First-principles data

compound	system	method	remark	result
amorphous SiO2 with 4.1 Si-CH3 per nm²	Hf atom (bonded to 4 O, and to O of the surface) of intact adsorbed Hf(OEt)4, coverage 0.34 per nm²	r2SCAN+rVV10	one small patch, and a learned potential made the glass	minimum bond distance r$_{min}$(Hf–O) 1.92 Å; longest Hf–O bond length 1.96 Å; interatomic distance of the Hf-O bond (adsorbate to substrate) 2.65 Å; height above the topmost non-hydrogen atom of the adsorbate-free surface 1.0 Å
hydroxylated m-HfO$_2$($\bar{1}$11) with 2.3 terminal OH, 2.3 bridging OH and 2.3 H$_2$O per nm²	surface Hf atom (bonded to 6 O, and to N of the adsorbate; 1.9 Å below the adsorbate-free surface's top heavy atom) beside reacted Hf(NEtMe)4 (turned into C12H33HfN4 (with H from the slab, on Hf and O)), adsorbed at an areal density of 0.76/nm²	r2SCAN+rVV10	other products may be lower	minimum bond distance r$_{min}$(Hf–O) 2.04 Å; longest Hf–O bond length 2.22 Å; hafnium–nitrogen bond distance to the adsorbate 2.53 Å